Relaxed structures from a DFT study of the aqueous oxidation of the Si-H bond of Si(SiH3)(OH)2-H (a cluster model of silicon) by ClO⁻; 3 further explicit waters, multistep oxidation

They can include metastable forms and fragments. Learned potentials proposed many of the starting structures.

The reactants' complex (1 Cl, 12 H, 6 O and 2 Si atoms, charge -1, singlet), relaxed in B3LYP-D4 in a continuum of water:
21
pbc="F F F"
O -0.331 -0.444 -1.982
Si -1.741 -0.357 -1.146
O -1.979 1.102 -0.411
Si -1.882 -2.102 0.435
H -2.832 -0.473 -2.146
O 1.814 -0.314 -0.566
Cl 3.115 -1.227 -1.159
O -0.06 2.027 1.218
O 1.424 -0.187 2.043
O 1.94 2.328 -0.709
H 0.539 -0.442 -1.452
H -1.29 1.426 0.237
H -0.89 -1.948 1.534
H -1.645 -3.428 -0.203
H -3.235 -2.14 1.058
H 0.369 1.25 1.649
H 0.606 2.291 0.54
H 1.622 -0.333 1.072
H 0.875 -0.943 2.302
H 1.977 1.327 -0.733
H 1.604 2.588 -1.579

The products' complex (1 Cl, 12 H, 6 O and 2 Si atoms, charge -1, singlet), relaxed in B3LYP-D4 in a continuum of water:
21
pbc="F F F"
O 0.9 1.193 0.364
Si 1.407 -0.371 0.246
O 0.933 -1.046 -1.179
Si 3.743 -0.377 0.305
H -0.123 -1.36 1.641
O 0.855 -1.256 1.526
Cl -2.244 -1.44 1.724
O -1.767 1.514 0.879
O -2.485 1.293 -1.78
O -1.732 -1.362 -1.424
H -0.05 1.375 0.577
H -0.045 -1.188 -1.324
H 4.238 0.223 1.573
H 4.27 -1.764 0.21
H 4.3 0.41 -0.828
H -2.019 0.631 1.25
H -2.079 2.173 1.518
H -2.258 1.506 -0.845
H -1.828 1.767 -2.311
H -2.033 -0.447 -1.64
H -1.983 -1.476 -0.48

An intermediate (1 Cl, 12 H, 6 O and 2 Si atoms, charge -1, singlet), relaxed in B3LYP-D4 in a continuum of water:
21
pbc="F F F"
O -0.727 -1.038 -0.618
Si 0.399 -0.427 0.504
O 1.653 -0.27 -0.726
Si 1.561 -2.023 1.787
H 0.534 1.031 0.794
O -0.97 -0.134 1.808
Cl -2.046 -1.408 2.227
O -2.537 1.896 0.576
O 1.166 1.889 -2.312
O -1.558 1.264 -2.041
H -1.562 -1.352 -0.237
H 1.823 -1.063 -1.257
H 2.036 -3.149 0.929
H 0.835 -2.627 2.938
H 2.791 -1.388 2.349
H -2.239 1.791 -0.353
H -2.022 1.218 1.064
H 1.47 2.666 -1.818
H 1.41 1.113 -1.742
H -0.66 1.637 -2.193
H -1.358 0.374 -1.678
